Calculated properties

[rev-vdW-DF2] AlPtZr (P-62m, #189), uniaxial strain ∥ [1-100]: -1% (remark: doubtful: the average over energy may be far from the value at the Fermi level itself, and can even change the other way): density of states within about 0.2 eV of the Fermi level = 0.680 states/eV per atom
[r²SCAN] PbRb₂Cl₄ (C2/m, #12): calculated smallest direct gap = 3.892 eV
[GGA-PBEsol] BiAl₂Rb₂AsH₂ (Pm, #6): electron effective mass = 0.12 electron masses
[r²SCAN] ordered IrSnSe₀.₅S₀.₅ (Pc, #7), ε_biax = +1.2% in the (010) plane: electron effective mass = 1.70 electron masses
[r²SCAN] Ta₃B₂ (P4/mbm, #127): lattice constant a = 6.188 Å, lattice constant c = 3.293 Å, density = 14.87 g/cm³, mean distance to the nearest neighbour = 2.241 Å, shortest distance from Ta to its first shell of neighbours = 2.451 Å, longest distance from Ta to its first shell of neighbours = 2.812 Å; vs experimental value: a = 6.184, c = 3.286 Å (tetragonal, U3Si2 type), density 15.01 g/cm³ (D5a, tetragonal)
[HSE06] MnRb₂Br₄ (Fmmm, #69), uniaxial strain ∥ [001]: -1%: magnetic moment = 0.00 μB per atom
[GGA-PBEsol] RhCoMnHf (F-43m, #216) (remark: without LO-TO splitting): highest zone-center phonon = 212 cm⁻¹
[HSE06] W₅Ta₂ (R-3m, #166): lowest optical phonon at the zone centre (negative if imaginary) = 138.8 cm⁻¹